DFT results

compound  space group  case  theory  remark  isotropic ¹¹⁹Sn hyperfine coupling a [MHz]  axial ¹¹⁹Sn hyperfine coupling b (A∥ = a + 2b) [MHz]
α-quartz SiO2  P3_221  nearest-neighbor Sn_Si–S_O pair, charge -1, spin 1/2, about C1 symmetry, nucleus: Sn with 3 O at 1.98 to 2.01 Å and 1 S at 2.49 Å, part of the defect and with the most spin  HSE06  the isotropic part lacks core polarization  -12912  -182
rutile SnO2  P4_2/mnm  Pd_Sn center, charge +1, spin 1/2, about C2v symmetry, nucleus: Sn with 6 O at 2.05 to 2.10 Å, 5.49 Å from the atom with the most spin, mean of 2 alike  PBEsol on HSE06 geometries  the isotropic part lacks core polarization  40.4  0.89
m-HfO2  -  nearest-neighbor Sn_Hf–C_O pair, charge -1, spin 1/2, on the O site with 4 Hf at a mean 2.20 Å, about C1 symmetry, nucleus: Sn with 5 O at 2.05 to 2.34 Å and 1 C at 2.06 Å, part of the defect, 2.06 Å from the atom with the most spin  DD-PBE0 on HSE06 geometries  this charge is never the stable one; the isotropic part lacks core polarization  618  -8.22